Simulation summary

Compound & Method & Result \\
\hline
hexagonal GaN(11-20) covered by cubic K2Te(111) & r²SCAN+rVV10 & work of separation 0.373 J/m²; shortest distance across 2.79 Å; interface dipole -1.87 eV \\
P-6m2 WC(10-10) on Pm-3m HfRu(100) & r²SCAN+rVV10 & work of separation 5.03 J/m²; shortest distance across 2.17 Å; contact potential 1.03 eV \\